Computed values

crystal & space group & system & theory & remark & surface energy γ [J m⁻²] & expt. \\
\hline
(100) tetragonal ZrO2 surface & - & 5.4 Å film & DFT-PBE & doubtful: it includes the strain energy of another functional's geometry & 1.5 & ZrO2 (tetragonal, P42/nmc): mean surface energy 0.9 J/m² (powder, nanostructure, surface enthalpy, nanocrystalline, area from XRD crystallite size, oxide melt solution calorimetry) \\
(11-20) NiFeTe2 surface & P-3m1 & 5.8 Å film & DFT-PBE & doubtful: it includes the strain energy of another functional's geometry & 0.7 & - \\
(001) B19 PtTi surface & Pmma & 19.3 Å film & PW91 & doubtful: it includes the strain energy of another functional's geometry & 1.7 & - \\
(10-10) WTa2N3 surface & P-62m & 4.5 Å film & DFT-PBEsol & - & 3.2 & - \\